{"compound": "amorphous InGaZnO4 (a-InGaZnO4)", "system": "O atom (neighbours Ga at 1.85 Å (which has 4 O), In at 2.19 Å (6 O), In at 2.23 Å (6 O), In at 2.63 Å (6 O); 3.93 Å from the defect) at an O vacancy (charge +2; the missing O was bonded to 2 Ga and 1 Zn; nearest metals Ga at 2.3 Å, Zn at 2.4 Å, Ga at 2.4 Å, Ga at 3.1 Å and In at 3.5 Å), 1 eV broadening, energies calibrated against the measured ZnO peak", "method": "LAK with a full core hole on r2SCAN geometries", "remark": "not checked against measurements; a learned potential made the glass", "peak cross-section of the O K-edge absorption (1st of 3 peaks) [Mb]": 1.19, "peak cross-section of the O K-edge absorption (2nd of 3 peaks) [Mb]": 0.77, "peak cross-section of the O K-edge absorption (3rd of 3 peaks) [Mb]": 0.37}